Simulation summary

Crystal & Space group & Functional & Width of the Fermi-level window between the doping limits [eV] \\
\hline
PtZn$_{2}$O$_{4}$ & P4$_{1}$22 & derived from HSE06, and from the study of doping limits (r²SCAN, against HSE06's band edges) & 1.43 \\
CaNaSiTe$_{3}$ & C2/m & derived from HSE06, and from the study of doping limits (r²SCAN, against HSE06's band edges) & 0.58 \\
Ge$_{4}$TeSe$_{3}$ & Pmn2$_{1}$ & derived from HSE06, and from the study of doping limits (r²SCAN+rVV10, against HSE06's band edges) & 0.54 \\
Y2Sn3Te6 & C2/m & derived from HSE06, and from the study of doping limits (r²SCAN+rVV10, against HSE06's band edges) & 0.15 \\